First-principles data

| Formula | System | Method | Remark | Result |
|---|---|---|---|---|
| gaseous As(SiH3)3 | name: tris(silyl)arsine | G0W0@ωB97X-D3(BJ)//ωB97X-D3(BJ) | not checked against measurements | binding energy of the occupied level numbered 8 from the HOMO, degenerate sets counted once 20.4 eV |
| gaseous Ca(O2CH)2 | name: bis(formato)calcium | G0W0@ωB97X-D3(BJ)//ωB97X-D3(BJ) | not checked against measurements | binding energy of the occupied level numbered 8 from the HOMO, degenerate sets counted once 33.3 eV |
| gaseous SnMe(vinyl) | name: methyl(vinyl)tin | G0W0@ωB97X-D3(BJ)//ωB97X-D3(BJ) | not checked against measurements | binding energy of the occupied level numbered 8 from the HOMO, degenerate sets counted once 18.7 eV; binding energy of the occupied level numbered 9 from the HOMO, degenerate sets counted once 21.9 eV; binding energy of the occupied level numbered 10 from the HOMO, degenerate sets counted once 23.9 eV |
| gaseous Sb(SiH3)3 | name: tris(silyl)antimony | G0W0@ωB97X-D3(BJ)//ωB97X-D3(BJ) | not checked against measurements | binding energy of the occupied level numbered 8 from the HOMO, degenerate sets counted once 19.3 eV |